Simulation summary

Within DFT (r2SCAN), Ca2Pd9As3 (space group C2/c) (species: Br Cl2 F2) is found to have an energy given off on taking up solid Br of 2.44 eV per Br atom, a first-step mass gain due to Br uptake of 6.3 %, a −ΔE_rxn for Cl2 uptake of 6.15 eV per molecule, a relative mass taken up as Cl2 in the first step of 2.8 %, a −ΔE_rxn for F2 uptake of 10.67 eV per molecule and a relative mass taken up as F2 in the first step of 1.5 %.